## InO<sub>6</sub>Sr<sub>2</sub>Ta [C2/m], tantalum-on-indium antisite
r2SCAN with HSE06 band edges results
ZPL for capture of a valence-band hole (initial charge state +1): 4.88 eV
relaxation energy E<sub>rel</sub> (hole capture, initial charge +1): 0.88 eV
mean phonon energy ħω for hole capture at q = +1: 87 meV
lower bound on the Huang–Rhys factor S for hole capture in charge state +1: 10.1
classical barrier for nonradiative hole capture in charge state +1: 4.59 eV
peak photon energy emitted if hole capture by the +1 charge state is radiative: 4.01 eV

## ordered inverse spinel zinc orthostannate [P4<sub>1</sub>22], oxygen vacancy defect, site 8d at 0.01 0.26 0.76
r2SCAN with HSE06 band edges results
remark: further charges may be stable
ZPL for capture of a valence-band hole (initial charge state +1): 2.26 eV
relaxation energy E<sub>rel</sub> (hole capture, initial charge +1): 1.11 eV
mean phonon energy ħω for hole capture at q = +1: 42 meV
lower bound on the Huang–Rhys factor S for hole capture in charge state +1: 26.4
classical barrier for nonradiative hole capture in charge state +1: 0.29 eV
peak photon energy emitted if hole capture by the +1 charge state is radiative: 1.14 eV